Computed values

At the LAK on r²SCAN geometries level, a Zn atom (bonded to 4 O; 3.84 Å from the defect) at interstitial H (charge +1; as a hydroxyl; nearest metals Ga at 2.4 Å, Zn at 2.6 Å, Ga at 2.6 Å, Ga at 3.1 Å and Zn at 3.1 Å) in non-crystalline InGaZnO4 (remark: such values missed their lab check; a learned potential made the glass) shows a zinc-67 quadrupolar coupling C_Q of 15.9 MHz.